Computed values

SrBe4O5 (C2), (100) surface by the study of adsorption in HSE06 (starting from r²SCAN's structures) → ΔE_F* (HSE06) -2.32 eV
orthorhombic CaHfO3 (Pnma), (001) surface by the study of adsorption in HSE06 (starting from r²SCAN's structures) → ΔE_F* (HSE06) 0.48 eV